r2SCAN+rVV10 run on (2×1)-reconstructed Si(100) surface with each dimer atom capped by a single Br, etch step (*Si)2(*SiBr)SiBr + HF(g) → (*Si)2SiBrF + *SiHBr (HF breaking the Si-Si dimer bond), 1.18 nm² cell finished: change in outward dipole moment per cell from the initial surface to the transition state = 0.02 e Å, Hirshfeld atomic charge q(F) of the reacting atom at the TS = -0.08 e, Hirshfeld atomic charge q(H) of the reacting atom at the TS = 0.06 e, change in surface-normal dipole per cell with products adsorbed vs. the pre-reaction surface (outward positive) = -0.03 e Å
r2SCAN+rVV10 run on hydroxylated β-Ga2O3(010) (5.8 nm⁻² terminal OH, 5.8 nm⁻² bridging OH), etch step *Ga + *OH + HF(g) + NH3(g) → *Ga-F + H2O(g) + NH3(g) (HF turning OH into H2O, with NH3 as the proton's relay), 1.37 nm² cell finished: outward dipole difference per cell, μ_final − μ_initial, between the surfaces after and before the step, with any gaseous product desorbed = -0.30 e Å
r2SCAN+rVV10 run on (2×1)-reconstructed Ge(100) surface with each dimer atom capped by a single Br, etch step (*Ge)2(*GeBr)GeBr + NH3(g) → (*Ge)2(*GeBr)Ge(NH2) + HBr(g) (NH3 replacing Br), 1.28 nm² cell finished: outward dipole difference per cell, μ_final − μ_initial, between the surfaces after and before the step, with any gaseous product desorbed = 0.14 e Å
r2SCAN+rVV10 run on bare (110) surface of In0.5Ga0.5As, etch step *GaCl2 + HCl(g) → *GaCl2-Cl + H (on 1 As), where Cl is shared with Ga (HCl splitting its H-Cl bond; once the site has reacted with 2 HCl), 1.46 nm² cell (remark: the alloy is an ordered stand-in; the molecule first splits at other atoms; the reference surface relaxed to a lower form; the saddle covers only a later part of the step; the site starts with other ligands than the equation's) finished: change in outward dipole moment per cell from the initial surface to the transition state = -0.01 e Å
r2SCAN+rVV10 run on non-crystalline SiO2 with free OH at an areal density of 1.4 nm⁻², etch step (*O)SiF3 + HCl(g) → *OH + SiClF3(g) (HCl breaking the last Si-O back bond; once the site has reacted with 2 HF), at the Si that starts bonded to F at 1.56, F at 1.57, F at 1.58 and O at 1.59 Å, whose 1.59 Å bond breaks, 1.45 nm² cell (remark: one patch of a glass that a learned potential made; one site of one small amorphous model; the surface is metastable, as it has a lower form) finished: outward dipole difference per cell, μ_final − μ_initial, between the surfaces after and before the step, with any gaseous product desorbed = -0.02 e Å
r2SCAN+rVV10 run on AlN(10-10) (clean surface), reaction Zn(C2H5)2(g) → ZnC2H5* + C2H5* (dissociative adsorption; ZnC2H5 goes to the N atom and C2H5 to the Al atom) at two bonded surface atoms (bare Al and bare N), 1.23 nm² cell finished: Δμ⊥ of the cell (outward), products adsorbed relative to the surface before the step = 0.12 e Å
r2SCAN+rVV10 run on (2×1) Si0.5Ge0.5(100) with one chlorine atom chemisorbed on each atom of the surface dimers, etch step (*Ge)(*Si)GeCl2 + H(g) → (*Ge)GeHCl2 + *Si• (H• breaking the Ge-Si back bond, from the Ge side; once the site has reacted with 1 Cl2), at a site with one Ge that starts bonded to Cl at 2.18, Cl at 2.27, Si at 2.44 and Ge at 2.52 Å, whose 2.44 Å bond breaks, 1.22 nm² cell (remark: includes the strain of a crowded layer; one random arrangement of the alloy) finished: change in outward dipole moment per cell from the initial surface to the transition state = 0.01 e Å, Hirshfeld atomic charge q(Si) of the reacting atom at the TS = 0.00 e, Hirshfeld atomic charge q(Ge) of the reacting atom at the TS = 0.22 e, Hirshfeld atomic charge q(H) of the reacting atom at the TS = -0.01 e, change in surface-normal dipole per cell with products adsorbed vs. the pre-reaction surface (outward positive) = 0.02 e Å
r2SCAN+rVV10 run on clean GaP(001)-2×4 with heterodimers, reaction H2O(g) → OH* + H* (dissociative adsorption; OH goes to the Ga atom and H to the P atom) at the two atoms of one dimer (bare Ga and bare P), 2.36 nm² cell finished: change in outward dipole moment per cell from the initial surface to the transition state = 0.06 e Å, Δμ⊥ of the cell (outward), products adsorbed relative to the surface before the step = -0.16 e Å
r2SCAN+rVV10 run on bare (110) surface of GaAs, etch step (*As)2(*AsF)GaF → the surface without it + GaF(g) (GaF leaving; once the site has reacted with 1 F2), 1.35 nm² cell finished: outward dipole difference per cell, μ_final − μ_initial, between the surfaces after and before the step, with any gaseous product desorbed = 0.26 e Å
r2SCAN+rVV10 run on β-Si3N4(0001) with 6.0 F and 6.0 NH per nm², etch step (*N)2SiF2 + HCl(g) → (*N)SiClF2 + *NH (HCl breaking the Si-N back bond; once the site has reacted with 1 HF; the site also has a dative bond to *NH2), 1.50 nm² cell (remark: other bonds change too) finished: change in surface-normal dipole per cell with products adsorbed vs. the pre-reaction surface (outward positive) = 0.05 e Å
r2SCAN+rVV10 run on GaN(10-10) surface passivated with one fluorine atom on every top-layer gallium and one hydrogen atom on every top-layer nitrogen, etch step *GaF + *N + HF(g) + HF(g) → *GaF-F + *N-H + HF(g) (HF splitting its H-F bond over GaF and N, with a second HF as the proton's relay), 0.99 nm² cell finished: outward dipole difference per cell, μ_final − μ_initial, between the surfaces after and before the step, with any gaseous product desorbed = -0.08 e Å
r2SCAN+rVV10 run on hydrogen-covered (11-20) surface of 4H-SiC, reaction NH3(g) + H* → NH2* + H2(g) (exchange with a surface group; the two bonds swap partners) at a surface Si atom, 1.07 nm² cell finished: change in outward dipole moment per cell from the initial surface to the transition state = 0.27 e Å, shift in the cell's dipole toward the vacuum after the step and purge of any gaseous product, referenced to the pre-step surface = 0.15 e Å